Calculated properties

Within r²SCAN, Ni₃CuZn₄ (space group P4/mmm, tetragonal) is found to have an E_f of -0.2 eV per atom.

Within r²SCAN, K₄(PO₄)(OH) (space group P2₁3, cubic) is found to have a crystal density of 2.34 g/cm3, an energy above the lowest-energy combination of other phases of 65 meV/atom and an energy of cohesion of 4.19 eV per atom.

Within r²SCAN, the (100) surface of Ba4SnGe (space group P21/m) (remark: on (100), N next to Ba, H to Ba and Ge) is found to have a DFT-r2SCAN reaction barrier for NH₃ dissociation starting from the free molecule and clean surface of 0.00 eV, a r2SCAN activation energy for dissociation of adsorbed NH₃ of 0.60 eV and a transition-state energy E_TS for dissociative adsorption of NH₃ (r²SCAN) of 0 eV.

NaFe₄Pt₂ (space group P4₂/mnm, tetragonal) (elements: metals) was studied in r²SCAN, where its ΔE for the lowest-energy site swap of two unlike atoms equals 1.01 eV.

Within r2SCAN+U, monoclinic wolframite-type cupric tungstate is found to have a crystal density of 7.90 g/cm3 and an energy above the lowest-energy combination of other phases of 11 meV/atom. Measurements on CuWO4 (P-1) find a density of 7.5 g/cm³ (298 K).

Within r²SCAN, the (110) face of orthorhombic BaNi₂P₄ (nonmagnetic calculation) is found to have a γ_surf of 0.7 J/m2.

Ni₇RhCu₇Zn₁₃Ge₄ (space group P4mm, tetragonal) was studied in r2SCAN+rVV10, where its E_f equals -0.2 eV per atom.

Within r2SCAN+rVV10, ThTeF₂ (space group P4/nmm, tetragonal) is found to have a mean atomic volume of 21 Å³/atom.

Within RPBE, the (110) face of Cu₄Pd₁₂S₇ (space group I4̄3m, cubic) (remark: on the CuPd2 side of (110), nearest to Pd) is found to have a DFT-RPBE H₂ dissociation barrier starting from the gas-phase molecule of 0.03 eV.

Within r2SCAN+rVV10, CsBa24O24 (space group Cmmm) is found to have a crystal density of 4.93 g/cm3, an energy above the lowest-energy combination of other phases of 100 meV/atom, an energy of cohesion of 5.17 eV per atom and a D(E_F) of 0.05 per eV per atom.

Within r²SCAN, Ga₅Rh₃GeO₁₄ (space group R3, rhombohedral) is found to have an electronic part of the relative permittivity at the r²SCAN level of 4.98.

CsSr2Ni2Ir4Ge2Si2As2 (space group I4/mmm) was studied in r²SCAN, where its K_0 equals 72 GPa.